First-principles data

Q: What does rVV10 give for Pd2PtSn (P4/mmm, tetragonal) (-1.5% equibiaxial strain in (001)) (remark: doubtful: the average over energy may be far from the value at the Fermi level itself, and can even change the other way)?
A: The D(E) averaged from about 0.2 eV below to about 0.2 eV above EF is 0.301 states/eV per atom.

Q: What does PBEsol give for YNiSi (P4/nmm, tetragonal)?
A: The D(E) averaged from about 0.2 eV below to about 0.2 eV above EF is 0.919 states/eV per atom, the polycrystalline shear modulus in the Voigt-Reuss-Hill approximation is 56.28 GPa, the Hill Young's modulus EH is 143.3 GPa, the elastic stiffness c11 is 189.1 GPa, the elastic stiffness c12 is 58.82 GPa and the elastic stiffness c13 is 74.66 GPa.